First-principles data

PET-OMAD-S (machine-learned potential) gives a (100) slab of tetragonal In8 Sr1 in I4/mmm (4.9 Å thick) a surface energy per unit area of 0.5 J m-2.

PBEsol predicts that the (11-20) surface of V4AuC2S in P-6m2 (7.5 Å film) has a surface energy per unit area of 2.5 J m-2.

r2SCAN gives a (11-20) slab of hexagonal lanthanum platinum bismuthide (LaPtBi) in P6_3mc (9.4 Å thick) a surface energy per unit area of 0.8 J m-2.

PBEsol gives a (110) slab of tetragonal Al3 La1 Sc2 in P4/mmm (9.8 Å thick) a surface energy per unit area of 1.2 J m-2.

SevenNet-l3i5 (machine-learned potential) predicts that a (001) slab of perovskite yttrium scandate (8.1 Å thick) has a surface energy per unit area of 1.3 J m-2.

HISS predicts that the (010) surface of RhNi3Si2 in Pmc21 (20.7 Å film) (remark: doubtful: it includes the strain energy of another functional's geometry) has a surface energy per unit area of 2.4 J m-2.

r2SCAN predicts that a (110) slab of tetragonal Au1 Zr3 in P4/mmm (4.5 Å thick) has a surface energy per unit area of 1.6 J m-2.

BLYP predicts that a (11-20) slab of trigonal Ga4 N1 P2 Sb1 in P3m1 (9.5 Å thick) (remark: doubtful: it includes the strain energy of another functional's geometry) has a surface energy per unit area of -0.1 J m-2.

r2SCAN+D3(BJ)-ATM gives a (11-20) slab of trigonal Ga3 N2 P1 in P3m1 (8.5 Å thick) a surface energy per unit area of 0.9 J m-2.

r2SCAN predicts that a (100) slab of tetragonal Cu1 In1 Pd2 in I4/mmm (8.1 Å thick) has a surface energy per unit area of 1.4 J m-2.

PBEsol gives the (110) surface of CdHgTe2 in I-42d (13.8 Å film) a surface energy per unit area of 0.2 J m-2.

r2SCAN gives a (11-20) slab of rhombohedral Co2 Fe2 Mn3 in R3m (4.8 Å thick) (remark: doubtful: it includes the strain energy of another functional's geometry) a surface energy per unit area of 1.4 J m-2.

PBEsol predicts that a (110) slab of tetragonal Ta3 V1 W2 in P4/mmm (9.0 Å thick) has a surface energy per unit area of 2.9 J m-2.

r2SCAN+D3(BJ)-ATM gives a (11-20) slab of trigonal Al1 As2 In3 Sb2 in P3m1 (4.4 Å thick) (remark: doubtful: it includes the strain energy of another functional's geometry) a surface energy per unit area of 0.4 J m-2.

HSE06 gives a (111) slab of cubic tantalum dihydride (TaH2) in Fm-3m (5.2 Å thick) (remark: doubtful: it includes the strain energy of another functional's geometry) a surface energy per unit area of 1.2 J m-2.

PET-OMAD-S (machine-learned potential) gives a (010) slab of monoclinic Ge1 N2 Sr6 in C2/m (10.5 Å thick) a surface energy per unit area of 0.3 J m-2.